Calculations on stage-2 lithiated graphite (LiC12) with DFT-LDA yield a D(E) averaged from about 0.4 eV below to about 0.4 eV above EF of 0.123 states/eV per atom.
With PBE+D3(BJ), we obtain for In_Ge (5-fold site) in Be2 Ca1 Ge2 (space group Cmme) (1 out of 12) a D(E) averaged from about 0.4 eV below to about 0.4 eV above EF of 0.181 states/eV per atom.
Calculations on Fe_Ti^{0} in B2 Fe1 Ti1 (space group Pmn21) (32-atom supercell) with r2SCAN meta-GGA (remark: not the ground state) yield a D(E) averaged from about 0.4 eV below to about 0.4 eV above EF of 0.373 states/eV per atom, a spin polarization around the Fermi energy of 3.59 %, a net μ_spin per cell of 18.26 Bohr magnetons and a max. atomic spin moment ms of 2.501 Bohr magnetons.
Calculations on Co_Fe (site 3 of 4) in Fe3 Ni2 (space group P4/mmm) (dopant: Co, 16.7%) with DFT-LDA yield a D(E) averaged from about 0.4 eV below to about 0.4 eV above EF of 1.036 states/eV per atom, a spin polarization around the Fermi energy of -23.30 %, a net μ_spin per cell of 15.98 Bohr magnetons and a max. atomic spin moment ms of 2.408 Bohr magnetons.
With GGA-PBE, we obtain for Mo_Fe in oP10-FeB4 (1 out of 8) a D(E) averaged from about 0.4 eV below to about 0.4 eV above EF of 0.340 states/eV per atom.
Calculations on a neutral Zr-on-Hf antisite (site 1 of 2) in Hf2Zr2N3 (space group R3m) (28-atom cell) with GGA-PBEsol (remark: doubtful) yield a D(E) averaged from about 0.4 eV below to about 0.4 eV above EF of 0.435 states/eV per atom.
With GGA-PBEsol, we obtain for Al1 Mo2 Nb1 (space group Ama2) (remark: doubtful) a D(E) averaged from about 0.4 eV below to about 0.4 eV above EF of 0.630 states/eV per atom.
Calculations on Sb_As in As1 Ga2 N1 (space group R3m) (1 out of 7) with vdW-DF-C09 yield a D(E) averaged from about 0.4 eV below to about 0.4 eV above EF of 0.165 states/eV per atom.
Calculations on Fe substituting for V in HfVS4 (space group P-3m1) (1 in 4) with rev-vdW-DF2 yield a D(E) averaged from about 0.4 eV below to about 0.4 eV above EF of 0.484 states/eV per atom, a spin polarization around the Fermi energy of 14.86 %, a net μ_spin per cell of 4.79 Bohr magnetons and a max. atomic spin moment ms of 2.094 Bohr magnetons.
With PW91, we obtain for Nb1 Si4 Ti1 (space group P21/m) a D(E) averaged from about 0.4 eV below to about 0.4 eV above EF of 0.400 states/eV per atom.
With r2SCAN+D3(BJ)-ATM, we obtain for S_P (site 3 of 6) in C1 Nb4 P3 (space group P3m1) (dopant: S, 5.56%) a D(E) averaged from about 0.4 eV below to about 0.4 eV above EF of 0.447 states/eV per atom.
Calculations on Al6 Nb1 W1 (space group P4/mmm) with r2SCAN meta-GGA (remark: doubtful) yield a D(E) averaged from about 0.4 eV below to about 0.4 eV above EF of 0.344 states/eV per atom.
With WC, we obtain for C1 N2 Nb1 Ta2 (space group Amm2) a D(E) averaged from about 0.4 eV below to about 0.4 eV above EF of 0.237 states/eV per atom.
With GGA-PBE, we obtain for V_N^{0} in In4 N1 P3 (space group P-43m) (32-atom supercell) a D(E) averaged from about 0.4 eV below to about 0.4 eV above EF of 0.124 states/eV per atom.
With PW91, we obtain for V_C^{0} in rock-salt TaC (space group Fm-3m) (32-atom supercell) a D(E) averaged from about 0.4 eV below to about 0.4 eV above EF of 0.334 states/eV per atom.
Calculations on a neutral Al-on-Co antisite (site 2 of 3) in Co7Al9 (space group Pm-3m) (32-atom cell) with GGA-PBEsol yield a D(E) averaged from about 0.4 eV below to about 0.4 eV above EF of 0.503 states/eV per atom, a spin polarization around the Fermi energy of 7.09 %, a net μ_spin per cell of 3.175 Bohr magnetons and a max. atomic spin moment ms of 0.410 Bohr magnetons.
With r2SCAN meta-GGA, we obtain for Ag substituting for Mg (10-fold site) in Mg4AlSb (space group R-3m) (1 in 16) a D(E) averaged from about 0.4 eV below to about 0.4 eV above EF of 0.181 states/eV per atom.
Calculations on Ru_Co in Co3 Pd1 Si4 (space group R3) (1 out of 12) with GGA-PBEsol yield a D(E) averaged from about 0.4 eV below to about 0.4 eV above EF of 0.321 states/eV per atom.
Calculations on Nb_Al in B2 AlRu (space group Pm-3m) (dopant: Nb, 6.25%) with GGA-PBE yield a D(E) averaged from about 0.4 eV below to about 0.4 eV above EF of 0.706 states/eV per atom.
Calculations on P_Ge (site 8 of 9) in Ge9 Sn1 (space group Cm) (1 out of 27) with GGA-PBE yield a D(E) averaged from about 0.4 eV below to about 0.4 eV above EF of 0.147 states/eV per atom.
With GGA-PBEsol, we obtain for C1 Hf1 Mo1 N1 (space group P3) a D(E) averaged from about 0.4 eV below to about 0.4 eV above EF of 0.313 states/eV per atom.
With GGA-PBEsol, we obtain for Na_Au^{0} in cubic Laves phase NaAu2 (24-atom supercell) a D(E) averaged from about 0.4 eV below to about 0.4 eV above EF of 0.254 states/eV per atom.
With GFN1-xTB (tight binding), we obtain for Cl substituting for S (site 1 of 6) in Mo3ReS6Se2 (space group Cm) (8.33% Cl) (remark: doubtful: it relaxed to a cell whose proportions differ from the given one's by over 8%) a D(E) averaged from about 0.4 eV below to about 0.4 eV above EF of 0.230 states/eV per atom.
Calculations on a neutral Si vacancy (site 1 of 4) in Sn2Si4C5Ge (space group P3m1) (36-atom cell) with GGA-PBEsol yield a D(E) averaged from about 0.4 eV below to about 0.4 eV above EF of 0.054 states/eV per atom.